Computed values

## amorphous InGaZnO4 (cooled at 270 K/ps), Ga atom (bonded to 4 O at 1.82 to 1.89 Å), defect-free, quenched sample 7
r2SCAN with semicore states results
remark: such values missed their lab check; a learned potential made the glass
⁷¹Ga quadrupole coupling constant (C_Q): -18.6 MHz